DFT results

DFT-r2SCAN run on AlNi in Pm-3m, under a constant hydrostatic pressure of 8 GPa, in shear on (110) along [001], other stresses relaxed, stress and strain counted from the hydrostatic state finished: separation of the nickel–aluminum neighbours most extended by the load when sheared to 17.5% strain = 2.703 Å